{"compound": "radium palladium iodide RaPdI6", "space_group": "No. 166", "method": "r2SCAN", "crystal density [g/cm^3]": 5.658, "mean nearest-neighbour distance [Å]": 2.845, "lattice parameter a [Å]": 11.23, "unit-cell parameter c [Å]": 8.821, "mean distance between the I site and its first-shell neighbors [Å]": 2.733}
{"compound": "Tl2PdCl3Br", "space_group": "No. 38", "system": "ε = +1.6% along [001], all other strain components zero", "method": "PBEsol", "min. optical phonon freq. at Γ (imag. as negative) [cm⁻¹]": 31.28, "average electronic part of the relative permittivity": 4.226, "n∞ (orientational average)": 2.056}
{"compound": "intermetallic Ru2CuAl3", "space_group": "No. 65", "method": "HSE12s", "D(E) averaged from about 0.2 eV below to about 0.2 eV above EF [states/eV per atom]": 0.234}
{"compound": "TiV3CN3", "space_group": "No. 221", "method": "HSE06", "D(E) averaged from about 0.2 eV below to about 0.2 eV above EF [states/eV per atom]": 0.535}